{"compound": "Mo monomer on Al(111)", "method": "r2SCAN+rVV10", "remark": "functionals disagree on its spin", "distance to the nearest Al atom (at the easiest hop's saddle) [Å]": 2.59, "height above the clean surface's outermost atom (at the easiest hop's saddle) [Å]": 1.95, "magnitude of its Hirshfeld spin moment (at the easiest hop's saddle) [μB]": 3.48}
{"compound": "a single Co adatom on one layer of pseudomorphic Al on Ru(0001)", "method": "r2SCAN+rVV10", "remark": "functionals disagree on its spin; the added element's arrangement is assumed", "distance to the nearest Al atom (at the easiest hop's saddle) [Å]": 2.33, "height above the clean surface's outermost atom (at the easiest hop's saddle) [Å]": 1.75, "magnitude of its Hirshfeld spin moment (at the easiest hop's saddle) [μB]": 1.74}